Simulation summary

compound, symmetry, case, method, no-phonon line energy for hole trapping by the defect in charge state 0 [eV], reorganisation energy λ for hole capture by a centre of charge 0 [eV]
Hg3ZnS4, P-43m, S on Hg's site, r2SCAN+rVV10 with HSE06 band edges, 0.55, 0.36